Y5SiSe5 in C2/m by DFT-PBEsol (remark: without LO-TO splitting) → highest optical phonon frequency at Γ 316 1/cm
Sc4SbBi3(010) surface in P2/c, 8.3 Å film by DFT (LDA) (remark: doubtful: it includes the strain energy of another functional's geometry) → surface energy γ 1.1 J m⁻²
AlAgZr(100) surface in I4mm, 10.6 Å film by DFT-PBEsol → vacuum work function 3.9 eV
Al2Ga3N3As2 in R3m by DFT-r2SCAN → enthalpy of formation -0.4 eV atom⁻¹